When monoclinic HfSn2S5Se (Cm) (under an applied pressure of 1 GPa) is calculated with rev-vdW-DF2, the volume is 23 Å³/atom.

We ran DFT-r2SCAN on tetragonal NaYSn2O6 (P4/mmm) and found that its volume is 13 Å³/atom.